Calculated properties

compound  space group  case  theory  remark  result
nitrogen substituting for oxygen in amorphous indium gallium zinc oxide (In:Ga:Zn = 3:1:2)  -  where the removed O had bonds to Zn (1.93 and 2.22 Å) and In (2.17 and 2.26 Å)  HSE  a learned potential made the glass; not checked against measurements, and a related check on crystals missed; a single hole may be bound too weakly; one site in one model  effective correlation energy U 0.10 eV
monoclinic ZrO2  -  hydrogen–nitrogen defect pair (H_i–N_O), charge 0, at a 3-fold site of O, C1 symmetry, local vibrational mode: the 2nd highest of 2, a bend or wag of H across its bond to N  r²SCAN  -  harmonic wavenumber 876 1/cm; harmonic vibrational frequency with the defect's ¹⁴N replaced by ¹⁵N 872 1/cm
gas-phase dissociative ionization e⁻ + CH2(SiMe3)2 → (CH3)3SiCHSi(CH3)3 + H⁺ + 2 e⁻  -  parent molecule: bis(trimethylsilyl)methane  B2GP-PLYP-D3(BJ)//ωB97X-D3(BJ)  not checked against measurements  thermochemical threshold at 0 K 17.68 eV
rocksalt-structured MgO/CaO superlattice with (110) interfaces  -  3 and 1 cation planes in turn, stress-free, space group Pmmm, pseudocubic axes a ≤ b, single domain at 0 K and fixed strain  LDA  not checked against measurements; r2SCAN+rVV10 misses the rise in permittivity seen in real (Be,Mg)O films  finite-field dielectric constant along the stacking direction between ±1 MV/cm 12.3; ΔP⊥ at an out-of-plane field of 1 MV/cm 1.00 μC cm⁻²; energy storage density (ESD) for a cross-plane field of 1 MV/cm 0.50 J/cm³
a Si dangling bond (backed by three Si) with added Cl near the interface of HfO2 on Si(001)  -  0.7 Å into the Si from interface 2, the lower (001) face of Si against HfO2  HSE  one site in one model; the passivant also bonds to other atoms  total spin moment in charge state 0 0.00 Bohr magnetons; shortest bond distance from the Cl atom, to a neighbouring Si, charge state 0 2.139 Å; q_IAO(Cl), charge state 0 -0.20 e
gas-phase ion-pair formation e⁻ + AlCl3(thf) → AlCl2(thf)⁺ + Cl⁻ + e⁻  -  thf: tetrahydrofuran  ωB97M-V//ωB97X-D3(BJ)  not checked against measurements  thermochemical threshold at 0 K 7.41 eV
diamond(111), with one H on each top C atom  -  band of the Mo-Cl stretch of Cl bonded to Mo (mixed with the skeletal bend at Mo bonded to C, Cl and two O; one mode per cell) at the reacting site after the step C-H* + MoO2Cl2 → C-MoO2Cl* + HCl, 0.9 nm² cell  rev-vdW-DF2  the product may have lower forms  d_avg of the bonds involved in the stretching mode 2.289 Å
monoclinic HfO2  P2_1/c, No. 14  silicon–carbon defect pair (Si_Hf–C_O), charge -2, at a 4-fold site of O, C1 symmetry, local vibrational mode: the 2nd highest of 2, shared by the defect's Si and C  r²SCAN  may lie within the host's longitudinal optical band  fractional contribution of the defect's carbon atom to the kinetic energy of the mode 0.68; fractional contribution of the defect's silicon atom to the kinetic energy of the mode 0.14; fractional contribution to the kinetic energy of the mode from one oxygen atom located 2.77 Å from the defect carbon 0.05
Si  -  oxygen–aluminum defect pair (O_i–Al_Si), charge 0, spin 1/2, about Cs symmetry, nucleus: Si with 3 Si at 2.31 to 2.34 Å and 1 Al at 2.55 Å, with the most spin  HSE  this charge is never the stable one; probably depends on the cell's size; sensitive to the k-mesh  atomic spin population (Voronoi partitioning) 0.290 electrons; s-orbital spin population in the atom's PAW sphere 0.007 electrons; p-projected spin magnetization within the atom's PAW sphere 0.120 electrons; d-orbital spin population in the atom's PAW sphere 0.004 electrons
HfO2 in the polar orthorhombic phase (space group Pca2_1, No. 29) with uncompensated V_O on 1.56% of O sites  -  at zero stress, Hf32O63 supercell without domain walls, tensor axes: 1 long axis, 3 along P (P = 0 in fluorite)  r²SCAN  not checked against measurements  e33 -1.38 C/m²; e31 -1.71 C/m²; e32 -1.43 C/m²; e15 -0.27 C/m²; e24 0.63 C/m²
polar o-Hf0.5Zr0.5O2 with 6.25% of the cations replaced by Al and 1.56% of the O sites left vacant as compensation  -  zero external stress, single Hf15Zr15Al2O63 SQS cell, concerted ferroelectric switching by O migration across the cation layers via Pbcm  r²SCAN  not checked against measurements  switching barrier Eb 154.7 meV per formula unit; ΔE(reversed − initial), same dopant site occupancy 12.2 meV per formula unit; c-axis spontaneous polarization, half the polarization change on switching 74.4 μC cm⁻²
dissociative ionization of gaseous SnF4(C2H4) to SnF4⁺ + C2H4 + 2e⁻ by electron impact  -  -  r2SCAN-D4//ωB97X-D3(BJ)  not checked against measurements  thermochemical threshold at 0 K 14.04 eV
amorphous oxide of Ga and Zn in the atomic ratio 5:1  -  Zn atom (neighbours O at 1.88, 1.92, 1.97 and 2.00 Å; nearest metal Ga at 3.00 Å; 2.52 Å from the defect) at interstitial H (charge +1; as a hydroxyl; nearest metals Ga at 2.5 Å, Ga at 2.5 Å, Zn at 2.5 Å, Zn at 2.5 Å and Ga at 2.6 Å)  r2SCAN ΔSCF  not checked against measurements; a learned potential made the glass; includes a lasting rearrangement of the glass; without the cell's charged background, about 0.2 eV higher per unit of positive charge  EB(Zn 2p) − ⟨EB(Zn 2p, defect-free film)⟩ -0.55 eV
formation of the loosely bound complex N2H⁻ and a free H atom by DEA to N2H2 in the gas phase  -  parent molecule: diazene  B2GP-PLYP-D3(BJ)//ωB97X-D3(BJ)  not checked against measurements  thermochemical threshold at 0 K 1.57 eV
gas-phase reaction MoO2Br2 + SiF(OH)(OSiH3)2 → MoO(OSiF(OSiH3)2)(OH)Br2  -  second reactant: a molecular model of a silanol beside a fluoride; surface modeled: silica  transition-state theory with Eckart tunneling on r2SCAN-D4//ωB97X-D3(BJ)  not checked against measurements  log10 of the high-pressure-limit rate constant (cm³ molecule⁻¹ s⁻¹) at 100 °C -24.5; log10 of the high-pressure-limit rate constant (cm³ molecule⁻¹ s⁻¹) at 200 °C -23.2; log10 of the high-pressure-limit rate constant (cm³ molecule⁻¹ s⁻¹) at 300 °C -22.2; log10 of the high-pressure-limit rate constant (cm³ molecule⁻¹ s⁻¹) at 400 °C -21.5
amorphous InGaZnO4 of low density (4.75 g/cm³)  -  Zn atom (neighbours O at 1.88, 1.89, 1.96 and 2.26 Å; nearest metal Ga at 2.83 Å; 3.77 Å from the defect) at interstitial H (charge +1; as a hydroxyl; nearest metals Ga at 2.2 Å, Zn at 2.3 Å, Zn at 2.4 Å, In at 3.1 Å and Ga at 3.1 Å)  HSE06 on r2SCAN geometries  such values missed their lab check; a learned potential made the glass; includes a lasting rearrangement of the glass  ⁶⁷Zn quadrupolar coupling constant C_Q 37.3 MHz; quadrupole asymmetry parameter η 0.28